r²SCAN+D3(BJ) predicts that orthorhombic AgC4N3 in Ima2 (+1.6% biaxial strain in the (010) plane, other dimensions held) (remark: doubtful) has an effective mass of electrons of 3.73 mₑ.
DFT-r2SCAN predicts that hexagonal AgCuIn in P-6m2 (at 3 GPa) has a volume of 16.6 Å3/atom.
When unstrained PbS (rocksalt, Fm-3m) is measured, the smallest direct gap is 0.41 eV (300 K). DFT-r2SCAN gives galena (PbS) (+1% biaxial strain in the (110) plane) a calculated lowest direct bandgap of 0.733 eV.
r²SCAN+rVV10 predicts that rhombohedral ordered Mg0.25Zn0.75S0.5Se0.5 in R3m (remark: doubtful: it includes the strain energy of another functional's geometry) has an E_f of -1.04 eV/atom.
DFT-r2SCAN gives orthorhombic Ir3Ru4 in Imm2 an E_f of 0.00 eV/atom.
OFR2 gives tetragonal CrNi5P in P4/mmm a net magnetization of 0.44 μB per atom.
DFT-HSE06 gives orthorhombic Y4Al5Zn in Amm2 (-0.5% uniaxial strain along [100]) a volume of 22.3 Å3/atom.
DFT-HSE06 gives SrB2S4 in Cccm (remark: doubtful) a harmonic mean of the directional hole effective masses of 0.674 mₑ.